Calculated properties

TASK on r²SCAN geometries gives C2/m β-Ga₂O₃ with 2.5% Sn substitution on the Ga sublattice (9.5×10²⁰ dopants/cm³) (periodic array of neutral dopants, site beside 6 O, at the undoped r2SCAN lattice, no spin-orbit coupling) (remark: the same calculation in HSE06 missed its lab check) a calculated band gap change of the undoped host at the same electron concentration in a jellium background of -0.034 eV, an upward shift of the absorption onset energy (pristine host, same electron density, uniform neutralising background) of 0.953 eV, an optical effective mass of the undoped host with the same number of electrons added in a jellium background of 0.437 m0 and a bare free-carrier plasmon energy of the impurity-free host with the same number of added electrons in jellium of 1.73 eV.
HSE06 (partly with r²SCAN force constants) + T-matrix and Boltzmann transport gives Mg on Hf's site in monoclinic HfO2 [P21/c] (charge -2, no free-carrier scattering, 1e20 defects/cm³, averaged over directions) (remark: the same calculation in r2SCAN missed its lab check on dopants that give free carriers; the defect's scattering is probably a little low; the host's anharmonic force constants fit less well than usual) a lattice thermal conductivity reduction at 300 K of 16 % and a thermal resistivity increment ΔW (300 K) of 15 m K/kW.
r²SCAN ΔSCF on r²SCAN+rVV10 geometries gives a Ta atom (bonded to 5 Cl, and to O of the surface) of intact adsorbed TaCl5 on a-SiO₂ with OH coverage of 4.1 nm⁻² (coverage 0.69 per nm²) (remark: its lab check passed, but had no case like this; one small patch, and a learned potential made the glass; the surface is metastable, as it has a lower form; its calibration, in a metal, may not carry over; less sure for a transition metal in a compound) a BE(Ta 4f7/2) relative to E_vac of the surface prior to adsorption (single-line experimental calibration) of 32.87 eV.
harmonic transition-state theory on r²SCAN+rVV10//rev-vdW-DF2 predicts that the surface step BH₂OC(CF₃)(CHC(CF₃)(O))* → BHOC(CF₃)(CHC(CF₃)(O))* + H* on the Ir(211) surface (remark: the same calculation in rev-vdW-DF2 missed its lab check on barriers; a bond is so stretched that an adsorbate may be little more than its pieces; the barrier may be far too high, as the path may not begin at the reactant's lowest pose) has a 200 °C forward rate constant, log10(k/s⁻¹) of 9.7, a 300 °C forward rate constant, log10(k/s⁻¹) of 10.2 and a 400 °C forward rate constant, log10(k/s⁻¹) of 10.6.
r²SCAN + T-matrix and Boltzmann transport predicts that substitutional rhenium in C [Fd3̄m] (charge -1, no free-carrier scattering, 1e20 defects/cm³) (remark: this method missed its lab check on dopants that give free carriers) has a defect contribution to the mean phonon scattering rate at 4 THz of 71 ns⁻¹, a defect contribution to the mean phonon scattering rate at 6 THz of 290 ns⁻¹, a defect contribution to the mean phonon scattering rate at 8 THz of 65 ns⁻¹, a defect contribution to the mean phonon scattering rate at 12 THz of 56 ns⁻¹, a defect contribution to the mean phonon scattering rate at 16 THz of 120 ns⁻¹ and a defect contribution to the mean phonon scattering rate at 24 THz of 120 ns⁻¹.
optB88-vdW//rev-vdW-DF2 gives the reaction AlBr2I* → AlBrI* + Br* on Al-terminated γ-TiAl(110) (remark: the same calculation in rev-vdW-DF2 missed its lab check) an E_TS − E_IS, with the adsorbed reactant as initial state of 0.07 eV and an E_a,app (from the gas-phase reactant) of -2.09 eV.
scalar-relativistic PBE0 predicts that the Li–Zr pair (neutral atoms, isolated) (lowest electronic state found, relative to the separate atoms) (remark: not checked against measurements) has an interatomic potential energy U(r) at r = 0.1 Å of 8292.0 eV, an interatomic potential energy U(r) at r = 0.125 Å of 5735.2 eV, an interatomic potential energy U(r) at r = 0.15 Å of 4149.2 eV, an interatomic potential energy U(r) at r = 0.2 Å of 2405.8 eV, an interatomic potential energy U(r) at r = 0.25 Å of 1553.2 eV and an interatomic potential energy U(r) at r = 0.3 Å of 1075.6 eV.
r²SCAN gives a hydrogen interstitial in Hf1 O4 Zr1 [Pc] (polar orthorhombic phase, Hf and Zr in alternate (001) planes, charge -1, C1 symmetry, atom: the defect's H, with 1 Zr, 2 Hf and 5 O as neighbours) an ω_E (stiffest axis, all other atoms clamped) of 1551 1/cm, a ν̃_E (intermediate-stiffness axis, all other atoms fixed) of 1279 1/cm and a lowest principal Einstein frequency of the atom with the rest of the lattice held fixed of 1060 1/cm.
transition-state theory on r²SCAN+rVV10 with PBEsol's prefactor gives a lone Ru ad-atom on Rh(110) (remark: this method missed its lab check on barriers; functionals disagree on its spin; the slab's magnetism may be an artefact) a per-path rate constant for hopping in the lowest-barrier direction at 25 °C of 18 s⁻¹, a per-path rate constant for hopping in the lowest-barrier direction at 100 °C of 2700 s⁻¹, a per-path rate constant for hopping in the lowest-barrier direction at 250 °C of 840000 s⁻¹ and a per-path rate constant for hopping in the lowest-barrier direction at 400 °C of 2e+07 s⁻¹.
RPBE + harmonic transition-state theory on rescaled rev-vdW-DF2 geometries and vibrations gives hydrogen outdiffusion at the copper (111) surface (2.0 H atoms/nm², from its most stable site up to 2.15 Å deep to that on the surface, no tunneling) a log₁₀ rate constant (s⁻¹) at 200 °C of 12.2, a log₁₀ rate constant (s⁻¹) at 300 °C of 12.4 and a log₁₀ rate constant (s⁻¹) at 400 °C of 12.4.
HSE06 on r²SCAN+rVV10 geometries predicts that P21/c HfO₂ with 3.12% of the cations replaced by Gd and 3.12% by Nb (stress-free, one quasi-random Hf30GdNbO64 cell) (remark: not checked against measurements; 4f levels left out) has a highest occupied level relative to that of the polar Pca2_1 phase, aligned at the anions of 0.02 eV and a ΔE_CBM vs polar Pca21 phase (anion alignment) of -0.07 eV.
ωB97M-V//ωB97X-D3(BJ) predicts that the gas-phase dissociation AlMe2(NH2)⁻ → AlMe2⁻ + NH2 (remark: not checked against measurements; more diffuse functions might bind the anion more; the ion is at best metastable) has a dissociation energy at 0 K of 3.44 eV.
ωB97M-V/SMD//B3LYP-D4 gives the aqueous cleavage of the Si-Ge bond of Si(GeH3)(OH)2-GeH3 (a cluster model of SiGe) by NH2O⁻ (3 further explicit waters, etchant at 1 mol/L, associative path) (remark: this method missed its lab check; ωB97M-V's barriers for Ge and SiGe are far above those from measured etch rates) a gas-phase electronic term ΔE‡_gas of the Gibbs energy of activation at 25 °C of 46.9 kJ mol⁻¹, an implicit-solvent correction to the activation free energy at 25 °C of -12.2 kJ mol⁻¹, a ZPE correction to the activation free energy at 25 °C of -2.4 kJ mol⁻¹, a thermal enthalpy contribution to ΔG‡ at 25 °C of -3.2 kJ mol⁻¹ and an entropic barrier −TΔS‡ at 25 °C of 8.9 kJ mol⁻¹.
r²SCAN+rVV10//rev-vdW-DF2 predicts that adsorbed layer of I atoms on Si/Ti-terminated Ti₅Si₃(0001) (1.44 nm² cell) (remark: not checked against measurements; run without spin, with rev-vdW-DF2's change with spin added; the program warned about an electronic state) has an average formation energy per adsorbed species at 0.7 per square nanometre, relative to I2 in the gas phase of -3.14 eV, an average formation energy per adsorbed species at 1.4 per square nanometre, relative to I2 in the gas phase of -3.16 eV, an average formation energy per adsorbed species at 3.5 per square nanometre, relative to I2 in the gas phase of -2.41 eV, an average formation energy per adsorbed species at 5.6 per square nanometre, relative to I2 in the gas phase of -1.91 eV and an average formation energy per adsorbed species at 6.9 per square nanometre, relative to I2 in the gas phase of -1.67 eV.
harmonic transition-state theory on rev-vdW-DF2 predicts that the reaction MoBr2* → MoBr* + Br* on Mo(111) (remark: this method missed its lab check on barriers; the saddle is mainly another motion than the bond's breaking) has a 200 °C forward rate constant, log10(k/s⁻¹) of 10.4, a 300 °C forward rate constant, log10(k/s⁻¹) of 10.8, a 400 °C forward rate constant, log10(k/s⁻¹) of 11.1 and a log₁₀(k_−1/s⁻¹), reverse step, per site with θ = 1 for each reacting adsorbate, T = 300 °C of 9.2.
RPBE ΔSCF on r²SCAN+rVV10 geometries gives a Cl atom (bonded to H, and to Ti of the surface) of intact adsorbed HCl on bare C54-TiSi2(001) (coverage 0.64 per nm²) (remark: its lab check passed, but had no case like this; the thin slab distorts; the surface is metastable, as it has a lower form; at best metastable, as a reacted form is lower) an E_B(Cl 2p3/2) (E_F = 0, calibrated to one experimental line) of 201.04 eV.
HSE06 on r²SCAN+rVV10 geometries predicts that polar Pca2₁ Hf₀.₅Zr₀.₅O₂ containing Mg on 3.12% of cation sites together with compensating O-site vacancies on 1.56% of O sites ((111) film at +3% biaxial strain, one quasi-random Zr16Hf15MgO63 cell) (remark: not checked against measurements) has a calculated band gap (counting any defect levels) of 5.3 eV.
DFT-LDA predicts that oxygen-doped wurtzite Al₀.₇₅Sc₀.₂₅N (6.25% of the anion sites) with 2.08% compensating cation vacancies ((0001) film at 0% biaxial strain, one quasi-random Al35Sc12N45O3 cell) (remark: not checked against measurements) has an a lattice parameter of 3.203 Å and a unit-cell parameter c of 4.946 Å.
PBEsol with a finer k-mesh on r²SCAN+rVV10 geometries gives a wurtzite-phase Al₀.₆₇Sc₀.₃₃N(0001) layer between two aluminum (111) contacts held at the same potential (8 cation planes thick, ordered alloy with zigzag chains of the rarer cation, fcc Al strained to fit the film, abrupt single-domain model) (remark: the same calculation in r2SCAN+rVV10 missed its lab check; an electrode reconstructed; includes any change in the interface's bonding) an electron barrier with polarization pointing away from the electrode minus that with it pointing toward the electrode of -0.14 eV.
HSE06-D3(BJ)//r²SCAN+rVV10 predicts that the reaction [C4H9O3P]H* + MoCl5 → [C4H9O3P]MoCl4* + HCl at a full inhibitor layer of butylphosphonic acid (bound by BuPO3H2 + OH* → PC4H10O3* + H2O; 5.4 per nm²), less one molecule per cell, on amorphous Al₂O₃ with 7.2×10¹⁴ OH/cm² (1.11 nm² cell) (remark: not checked against measurements; from a constrained structure, not a true saddle; one patch of a glass that a learned potential made; the reference layer relaxed to a lower form; the slab has a lower form; the true top may be higher) has a transition-state energy relative to the separated reactants of -0.68 eV and an E_a from the adsorbed state of 0.90 eV.
HSE06 on r²SCAN geometries gives an In atom (bonded to 6 O; 3.39 Å from the defect) at interstitial H (charge +1; as a hydroxyl; nearest metals In at 2.5 Å, In at 2.7 Å, Ga at 2.7 Å, In at 2.8 Å and In at 2.9 Å) in a-InGaZnO (In:Ga:Zn = 10:1:1) (remark: such values missed their lab check, which had only other elements; a learned potential made the glass; includes a lasting rearrangement of the glass) a quadrupole coupling constant C_Q of ¹¹⁵In of -131 MHz.
r²SCAN predicts that an O atom (neighbours Ga at 1.87 Å (which has 4 O), Ga at 1.98 Å (5 O), In at 2.16 Å (5 O); 2.53 Å from the defect) at interstitial H (charge 0; as H on metal; nearest metals In at 2.0 Å, Ga at 2.1 Å, Ga at 2.7 Å, Ga at 2.7 Å and In at 2.8 Å) in amorphous InGaZnO4 (cooled at 3 K/ps) (remark: a learned potential made the glass; the structure isn't a minimum in HSE06; this form is never the stable one in HSE06) has an A_iso(¹⁷O) of -10.4 MHz, a principal ¹⁷O hyperfine coupling constant of smallest magnitude of 4.8 MHz, an intermediate-magnitude principal value of the ¹⁷O hyperfine tensor of 5.2 MHz and a largest-magnitude ¹⁷O A-tensor principal component of -41.2 MHz.
r²SCAN + T-matrix and Boltzmann transport gives C on Ga's site in zinc-blende GaP [F-43m] (charge -1, C relaxed off the site, no free-carrier scattering, 1e20 defects/cm³) (remark: this method missed its lab check on dopants that give free carriers; the defect's scattering is probably a little low) an average phonon-defect scattering rate at 0.5 THz due to force-constant changes only of 0.015 ns⁻¹, an average phonon-defect scattering rate at 1 THz due to force-constant changes only of 0.31 ns⁻¹, an average phonon-defect scattering rate at 1.5 THz due to force-constant changes only of 2.5 ns⁻¹, an average phonon-defect scattering rate at 2 THz due to force-constant changes only of 18 ns⁻¹ and an average phonon-defect scattering rate at 3 THz due to force-constant changes only of 55 ns⁻¹.
HSE06 on r²SCAN geometries gives an O atom (bonded to 2 Ga and 1 Zn; to 3 Ga and 1 Zn without the defect; 1.91 Å from the defect) at an O vacancy holding one H (charge +1; as H on metal; the missing O was bonded to 3 Ga; nearest metals Ga at 1.7 Å, Ga at 1.8 Å, Ga at 2.2 Å, Ga at 3.5 Å and Ga at 3.5 Å) in amorphous Ga-Zn oxide (Ga:Zn = 5:1) (remark: such values missed their lab check; a learned potential made the glass) a ¹⁷O quadrupolar coupling constant C_Q of 5.74 MHz.